We ran r²SCAN with semicore states on an In atom (bonded to 6 O at 2.09 to 2.47 Å) in low-density amorphous structure of InGaZnO₄ at 5.53 grams per cubic centimetre (defect-free, quenched sample 2) (remark: such values missed their lab check, which had only other elements; a learned potential made the glass) and found that its quadrupole coupling C_Q of ¹¹⁵In is 250 MHz.